Simulation summary

At the DFT-HSE06 level, CsBaCuF₆ [C2/m, no. 12] shows a calculated energy gap of 3.06 eV.
According to r2SCAN+rVV10, Sc₂CI₂ [P3̄m1, no. 164] has a calculated energy gap of 0.29 eV.
According to DFT-r2SCAN, Pb₂ZnNpO₈ [Cmmm, no. 65] has a calculated energy gap of 1.34 eV.
According to DFT-HSE06, Mg₁₄FeVO₁₆ [Pmmm, no. 47] has a calculated energy gap of 3.21 eV.
At the DFT-HSE06 level, RbGeON [Pca21] shows a calculated energy gap of 4.30 eV.
At the DFT-r2SCAN level, Ti₄PdC₂ [Cmcm, no. 63] shows a calculated energy gap of 0.00 eV.
According to DFT-HSE06, Na₂HoPuTe₄ [P2/m, no. 10] (remark: 4f levels left out) has a calculated energy gap of 1.76 eV.
At the DFT-HSE06 level, C₁₅H₁₁AsOS₂ [Cc, no. 9] shows a calculated energy gap of 3.28 eV.
At the DFT-HSE06 level, sinhalite (MgAlBO₄) shows a calculated energy gap of 8.26 eV.
At the DFT-HSE06 level, BaTcBr₆ [C2/m, no. 12] shows a calculated energy gap of 2.22 eV.
At the r2SCAN+U level, RaYCuFeO₅ [P4mm, no. 99] shows a calculated energy gap of 0.41 eV.
At the DFT-HSE06 level, Na₈P₈O₂₄·6H₂O [P1̄, no. 2] shows a calculated energy gap of 6.77 eV.